Calculated properties

- N-for-O substitution near the interface of a-SiO$_2$ capping a-InGaZnO$_4$ (model 2), 1.5 Å into the amorphous InGaZnO4 from interface 1: hybrid DFT (HSE06) (remark: one site in one model; a metastable level; a nearby site is lower; a lower state of another sort isn't counted; includes a wider rearrangement of the stack; an unsure charge correction; this method missed its lab check) Fermi level above the amorphous InGaZnO$_4$ VBM at which charge states +3 and +2 have equal formation energy 1.16 eV
- N_O near the a-Al$_2$O$_3$/a-InGaZnO$_4$ interface, 6.5 Å into the amorphous InGaZnO4 from interface 1: hybrid DFT (HSE06) (remark: one site in one model; one charge is only metastable; the glass itself may hold the carrier; includes a wider rearrangement of the stack; an unsure charge correction; its depth differs with its charge; this method missed its lab check) Fermi level above the amorphous InGaZnO$_4$ VBM at which charge states +5 and +4 have equal formation energy 3.51 eV